First-principles data

When a sheet of Hf3TiS8 (+3% biaxial strain in its plane) is calculated with HISS, the calculated band gap is 2.26 eV.
We ran hybrid DFT (HSE06) on MnMoS4Cl (P4/nmm) and found that its calculated band gap is 0.00 eV.
We ran LC-ωPBE on monoclinic NbBi2KO6 (#12) and found that its calculated band gap is 9.02 eV.
We ran GW (G₀W₀@PBE) on cubic perovskite barium titanium oxide (-2.4% equibiaxial strain in (001), other strain components zero) and found that its calculated band gap is 3.15 eV. As measured, unstrained BaTiO3 (Pm-3m) has a band gap of 3.41 eV (thermal gap from high-temperature equilibrium conductivity (above 600 C), conductivity minimum vs PO2).
When monoclinic Cu2Ni8Fe (#12) is calculated with DFT-PBEsol, the calculated band gap is 0.00 eV.
When trigonal BiCaPO6 (#149) is calculated with hybrid DFT (HSE06), the calculated band gap is 3.31 eV.
We ran vdW-DF-cx on monoclinic Sn2AgAu8 (#12) ([100] axis strained by -1.5%, remaining dimensions unchanged) and found that its calculated band gap is 0.00 eV.
We ran r²SCAN-L on cubic W2Nb (#227) and found that its calculated band gap is 0.00 eV.